DFT results

| Compound | Symmetry | System | Functional | Remark | Result |
|---|---|---|---|---|---|
| N2H4* → 2 NH2* step on the Ir(111) surface at an EtCp precoverage of 1.9 per nm² | - | 1.61 nm² cell | optB88-vdW//rev-vdW-DF2 | the same calculation in rev-vdW-DF2 missed its lab check on clean surfaces' barriers; the clean surface's cell may differ in width | ΔΔE_TS (covered − clean, each vs. gas phase) 0.53 eV |
| Ni(CH2CHCH2)Cp adsorbed on Al/Ni-terminated NiAl(110) precovered with 3.0 (Cp) per nm² | - | 1.64 nm² cell | rev-vdW-DF2 | this method missed its lab check on clean surfaces | formation energy against Ni(CH2CHCH2)Cp(g) -0.54 eV |
| Si(111) fully capped with H on top Si sites, 5.2 nm⁻² of which have been exchanged for Br | - | one impact of a neutral 25 eV Ar atom, incident along the normal, on a line that passes 0.73 Å from Br 2.2 Å above the top and 0.72 Å from Si at the top, slab at 0 K, depths below the host's highest atom, negative above it | r2SCAN molecular dynamics | one trajectory, not a mean | potential energy change at 1.2 fs -0.02 eV; potential energy change at 7.1 fs 0.03 eV; potential energy change at 13 fs 0.65 eV; potential energy change at 19 fs 4.56 eV; potential energy change at 26.9 fs 14.81 eV; potential energy change at 28.5 fs 13.98 eV |
| amorphous SiO2 with 4.1 F/nm² | - | etch step (*O)2SiF2 + Cl2(g) → (*O)SiClF2 + *OCl (Cl2 breaking the Si-O back bond), at a site where one Si atom starts bonded to F at 1.56, F at 1.58, O at 1.60, O at 1.61 Å, 1.45 nm² cell | HSE06-D3(BJ)//r2SCAN+rVV10 | r2SCAN+rVV10 missed its lab check on barriers; a lower path may exist; one patch of a glass that a learned potential made; one site of one small amorphous model; the surface is metastable, as it has a lower form | activation energy from the adsorbed state 3.17 eV; energy of the transition state relative to the isolated reactants 2.78 eV; backward reaction barrier 1.45 eV; overall activation energy, taken as the largest climb from any state to a later one 3.17 eV |
| aqueous conversion of [Co(NO3)(OH)(H2O)4]⁺ (octahedral, singlet, ligand bound by 1 O) to [Co(NO3)(OH)(H2O)4]⁺ (octahedral, quintet, ligand bound by 1 O) | - | ligand, in any protonation state: nitrate | PBE0-D3(BJ)/SMD//B3LYP-D4 with no outer waters | not checked against measurements; a closed shell was kept, though an open one is lower | Gibbs energy change under standard-state conditions at 25 °C -28.9 kJ mol⁻¹ |
| the reactant complex of the gas-phase protolysis TiI4 + CH3CH2OH → Ti(CH3CH2O)I3 + HI | - | singlet | ωB97X-D3(BJ) | - | entropy minus the summed entropies of the isolated reactants, all at 1 bar and 298 K -143.8 J/(mol K); total Hirshfeld charge of the reactant 1 fragment -0.21 e |
| amorphous Ga-Zn oxide (Ga:Zn = 1:2) | - | Zn atom (bonded to 4 O; 2.44 Å from the defect) at an O vacancy holding two H (charge +2; as one H on metal and a hydroxyl; the missing O was bonded to 1 Ga and 3 Zn; nearest metals Ga at 1.7 Å, Zn at 2.1 Å, Zn at 2.3 Å, Zn at 2.9 Å and Ga at 3.4 Å) | DFT (r2SCAN) | not checked against measurements; a learned potential made the glass; without the cell's charged background, about 0.2 eV higher per unit of positive charge; with the core hole its sign may differ | ΔEB(Zn 1s, initial state) with respect to the pristine-film Zn average 0.56 eV; change in the atom's initial-state Zn 1s binding energy on introducing the defect 0.66 eV |
| H3O⁺-assisted cleavage of the Si–N bond of Si(NHSiH3)F2-NHSiH3 (a Si3N4 model cluster) by H3PO4 in water | - | 3 further explicit waters, etchant at 1 mol/L, its parts already together, associative path | ωB97M-V/SMD//B3LYP-D4 | this method missed its lab check; the change with temperature is unreliable; ωB97M-V's Si-N barriers are far below those from measured etch rates | largest free energy barrier at 80 °C measured from the reactants or any preceding minimum 61.2 kJ mol⁻¹; log10 of the pseudo-first-order Eyring rate constant per bond in s⁻¹ at 80 °C and 1 mol/L preassociated etchant 3.8; largest free energy barrier at 160 °C measured from the reactants or any preceding minimum 76.5 kJ mol⁻¹; log10 of the pseudo-first-order Eyring rate constant per bond in s⁻¹ at 160 °C and 1 mol/L preassociated etchant 3.7 |
| baddeleyite-type hafnium dioxide | - | Hf-site Ca neighboring a vacant O site, charge -1, spin 1/2, on the O site with 3 Hf at a mean 2.08 Å, about C1 symmetry, nucleus: Hf with 7 O at 2.04 to 2.25 Å, 3.38 Å from the atom with the most spin | r2SCAN on HSE06 geometries | - | spin density integrated over the atom's Voronoi cell 0.007 electrons |
| C (carbon) | Fd-3m | N substituting for C at the Lomer dislocation, Burgers vector 1/2⟨110⟩, line along ⟨110⟩, glide plane (001), core structure: 5/7 ring, one defect per 10.1 Å of line | HSE06 on r2SCAN geometries | the same calculation in r2SCAN missed its lab check in Si; may be much too strong, as the cell's other dislocations add to the shear; the crystal between the cell's cores is strongly sheared | dislocation binding energy for a Fermi level 0.03 eV above the valence band maximum, positive if attractive 0.93 eV; dislocation binding energy for a Fermi level 4.49 eV above the valence band maximum, positive if attractive 3.73 eV |
| WS2/α-In2Se3 heterostructure (monolayer on polar monolayer) | - | √7×√7 on 2×2 cells, rotated by 19°, the polar layer strained to fit, the polar layer's dipole towards WS2, which lies on its fourfold side | r2SCAN+rVV10 | not checked against measurements | valence band maximum relative to the vacuum above, at K in the supercell's folded zone -5.616 eV; fraction of the VBM probability density in layer 1 from the bottom 100 %; fraction of the VBM probability density in layer 2 from the bottom 0.00 %; E_CBM at the supercell Γ point with the upper vacuum level set to zero -4.541 eV; proportion of the conduction-band-edge state localised in layer 1 from the bottom 92 %; proportion of the conduction-band-edge state localised in layer 2 from the bottom 8 % |
| Cl interstitial in amorphous Ga2O3 | - | at a site where it rests at charge -1 as a chloride ion, with Cl bonded to Ga at 2.63 Å, Fermi level at the conduction band minimum, against ½Cl2 | DFT (r2SCAN) | a learned potential made the glass; not checked against measurements; one site in one model | E_f (q = -1) -0.84 eV |
| amorphous SiO2 with one OH group to six Si (modelled as Si36O75H6) | - | reaction Si-O + HBr → Si-Br + H-O of one molecule with one Si-O bond, at one 1.64 Å bond picked for a low transition state, with the attacked Si bonded to 4 O, and the leaving O to 2 Si at an angle of 125° to the bond | PBE0-D3(BJ) on r2SCAN+rVV10 geometries | the same calculation in r2SCAN+rVV10 missed its lab check on reaction energies; the glass is a bond-switching model | product-state energy with the free molecule plus empty glass as the zero of energy (negative = more stable) 0.22 eV |
| bare Si0.5Ge0.5(100) in the p(2×2) buckled-dimer reconstruction | - | F atom (in F3Si; bonded to Si; one of 3 alike) of reacted SiF4 (split into F3Si (on Ge) and F (on Si)), coverage 0.82 per nm² | HSE06 ΔSCF on r2SCAN+rVV10 geometries | not checked against measurements; one random arrangement of the alloy; other products may be lower | F 1s binding energy shift relative to F bonded to Si in gas-phase SiF4 -2.94 eV |
| amorphous indium gallium zinc oxide with an atomic ratio of In:Ga:Zn = 3:2:1 | - | O atom (neighbours In at 2.05 Å (which has 4 O), In at 2.11 Å (6 O), In at 2.28 Å (6 O)), defect-free, quenched sample 5, 1 eV broadening, energy scale calibrated to ZnO's measured peak | LAK with a full core hole on r2SCAN geometries | such values missed their lab check; a learned potential made the glass | O K-edge absorption threshold (taken at a cross-section of 0.25 Mb) 531.07 eV; O K-edge XAS centroid (528–548 eV) 537.87 eV; position of the 1st of 3 absorption peaks at the O K edge 532.7 eV; O K-edge absorption peak energy (2nd of 3 peaks) 536.7 eV; energy of the 3rd of 3 absorption maxima at the oxygen K edge 538.4 eV |
| β-Si3N4(0001), bare and reconstructed | - | one impact of a neutral 35 eV Ar atom, incident along the normal, aimed at a point 0.1 Å from the highest Si atom, on a line that passes 0.10 Å from Si 0.6 Å below the top and 1.66 Å from N at the top, slab at 0 K, depths below the host's highest atom, negative above it | r2SCAN molecular dynamics | one trajectory, not a mean | nearest-neighbor distance of the projectile at t = 1 fs 3.58 Å; nearest-neighbor distance of the projectile at t = 6 fs 3.02 Å; nearest-neighbor distance of the projectile at t = 11 fs 2.49 Å; nearest-neighbor distance of the projectile at t = 16.2 fs 1.85 Å; nearest-neighbor distance of the projectile at t = 22.2 fs 1.41 Å; nearest-neighbor distance of the projectile at t = 23.5 fs 1.44 Å |
| initially bare MgO(100), then modified (O replaced by 2 F: 2.8 per nm²) | - | recoil ejection of MgF from the surface, kick along the outward normal to the group MgF as a whole with ligands that it shared with its neighbours, which has 3 Mg-F and 1 F-Mg bonds to the surface and whose Mg is outermost, 1.41 nm² cell at 0 K, one trajectory after a recoil of 15.66 eV | r2SCAN molecular dynamics | - | maximum substrate atom displacement at the moment of MgF escape 1.23 Å |
| 2H-MoS2 | P63/mmc | Cl on S's site next to N on S's site, 2H polytype, at the measured lattice, charge -1, Cs symmetry | DFT (PBEsol) | - | average distance between the defect N atom and 3 neighboring Mo atoms 1.983 Å |
| aqueous cleavage of the Si-N bond of Si(NHSiH3)2(OH)-NHSiH3 (a cluster model of silicon nitride) by the HO2⁻ anion with its O-O bond intact | - | 3 further explicit waters, etchant at 1 mol/L, associative path | ωB97M-V/SMD//B3LYP-D4 | this method missed its lab check | relative electronic energy of the pre-reactive complex (separated reactants set to zero) -67.0 kJ mol⁻¹; electronic energy change from the separated reactants to the first transition state (forming the Si-O bond) -34.9 kJ mol⁻¹; ΔEel (separated reactants → INT1 adduct) -57.3 kJ mol⁻¹; electronic energy of the second transition state (hydrogen transfer) with respect to the isolated reactants -15.8 kJ mol⁻¹; E_elec rel. to isolated reactants (2nd intermediate, adduct) -40.5 kJ mol⁻¹; electronic energy ΔE of the third reaction intermediate (adduct) measured from the separated reactants -41.5 kJ mol⁻¹ |
| Ru(CH2CHCHCH2)(CO)3 adsorbed on Ru(0001) already carrying 7.5 NH adsorbates per square nanometre | - | 1.59 nm² cell | r2SCAN+rVV10//rev-vdW-DF2 | the same calculation in rev-vdW-DF2 missed its lab check on clean surfaces; a ligand is bound by another atom than usual; the layer has a lower arrangement that the search missed; it binds differently on the clean surface | weakening of adsorption relative to the clean surface (positive if weaker) 1.51 eV |
| O3 adsorbed on the clean NiO(100) surface | - | coverage 0.73 per nm², intact | HSE06-D3//r2SCAN+rVV10 | not checked against measurements; the gap nearly closes, so it's sensitive to the cell and method; no Hubbard U | adsorption energy (negative if bound) -0.98 eV |
| gas-phase protolysis MoH2Cp2 + CH3CH2OH → MoH(CH3CH2O)Cp2 + H2 | - | - | transition-state theory with Eckart tunneling on ωB97M-V//ωB97X-D3(BJ) | this method missed its lab check on rates | decadic logarithm of the fraction of reactive collisions in the infinite-pressure limit at 100 °C -36.6; decadic logarithm of the fraction of reactive collisions in the infinite-pressure limit at 200 °C -30.1; decadic logarithm of the fraction of reactive collisions in the infinite-pressure limit at 300 °C -25.8; decadic logarithm of the fraction of reactive collisions in the infinite-pressure limit at 400 °C -22.7 |
| O vacancy with 2 added F atoms near the amorphous La2O3/amorphous SiO2 interface | - | 0.5 Å into the amorphous La2O3 from interface 1 | hybrid DFT (HSE06) | one site in one model; not checked against measurements | E_bind(2 F) referenced to free atoms, positive for binding, q = 0 for both initial and final states 11.57 eV; energy released on binding 2 free F atoms, for EF at mid-gap of amorphous La2O3 11.57 eV; total energy gain from adding 2 free F atoms, with the Fermi level at the bottom of the conduction band of amorphous La2O3 13.77 eV |
| elementary step Al(CH3CH(CH2)CH3)3Cl* → Al(CH3CH(CH2)CH3)2Cl* + CH3CH(CH2)CH3* over the Al-terminated (10-11) surface of Ni2Al3 | - | - | r2SCAN+rVV10//rev-vdW-DF2 | the same calculation in rev-vdW-DF2 missed its lab check; an earlier saddle may be higher | ETS − EIS, with the adsorbed reactant as initial state 0.55 eV |
| HfSiO4 | I41/amd | Pb on Hf's site, in the growth that favours it most, with chemical potentials relative to the elements of -1.69 eV for Pb and -9.45 eV for Hf | r2SCAN with HSE06 band edges | not checked against measurements | formation energy in the 0 charge state with the Fermi level at the valence band maximum 1.81 eV; formation energy in the -1 charge state with the Fermi level at the valence band maximum 5.35 eV; formation energy in the -2 charge state with the Fermi level at the valence band maximum 9.04 eV; formation energy ΔEf with the Fermi level at the center of the bandgap 1.72 eV |
| intermediate in the gas-phase reaction MoOF4 + Si(OSiH3)3 → MoF4 + Si(O)(OSiH3)3 | - | doublet, with both the old and the new bonds; second reactant: a molecular model of an E′ centre, which is a threefold Si with an unpaired electron; surface modeled: silica | ωB97M-V//ωB97X-D3(BJ) | not checked against measurements | H_rel (298 K, separated reactants as zero) -313.3 kJ mol⁻¹ |
| Fe(H3SiO4)(H2O)5+ + H3SiO4- = Fe(H3SiO4)2(H2O)4 + H2O (aqueous) | - | ligand, in any protonation state: silicate | ωB97M-V/SMD//B3LYP-D4 with no outer waters | this method missed its lab check; the method's mean absolute error on like measurements is 9.3 log units | log10 of the association constant at 25 °C 7.0; standard free energy of reaction (ΔG°_r, 25 °C) -40.0 kJ mol⁻¹ |
| wurtzite GaN | P63mc | Cd on Ga's site, charge -1 | DFT (r2SCAN) | such values missed their lab check, which had only other elements | initial-state contribution to the Ga 2p XPS binding-energy shift from the pristine crystal, averaged over 11 atoms 3.2 Å from the defect centre -0.49 eV |
| diamond-cubic Ge | Fd-3m | S on Ge's site next to a vacancy of Ge, at the measured lattice, charge -1, spin 1/2, about Cs symmetry | PBEsol on HSE06 geometries | probably depends on the cell's size; sensitive to the k-mesh | N↑ − N↓ summed over all Ge atoms 0.99 electrons; N↑ − N↓ summed over all S atoms 0.01 electrons |
| Al7BN8 | Cm | interstitial K, an ordered alloy | hybrid DFT (HSE06) | a lower state may be missing; the guest may have taken a host atom's site; the carriers may be the host's own; a further charge may be stable; this method missed its lab check | lowest stable charge state 0.00 e |
| ZB gallium(III) arsenide | - | As-site N neighboring H at an interstitial site, net spin 1 μB at charge 0 and 0 μB at charge -1, in a metastable form at charge 0 | hybrid DFT (HSE06) | one vibration describes it poorly; from an extrapolated curve; such barriers missed their lab check, and real ones can be far lower | Marcus barrier for conduction-band electron capture by the 0 charge state 0.01 eV; height of the crossing point above the initial-state minimum in the configuration coordinate diagram, hole capture at q = -1 0.01 eV; Marcus hole-capture barrier, q = -1 0.00 eV |
| TS(Ru(CH2CHCHCH2)(CO)2 + CH4 → RuH(CH2CHCHCH2)(CH3)(CO)2, gas-phase oxidative addition) | - | singlet path, step 2 of 2 | ωB97X-D3(BJ) | - | magnitude of the imaginary vibrational frequency 752 cm-1; total Hirshfeld charge of the reactant 1 fragment 0.10 e |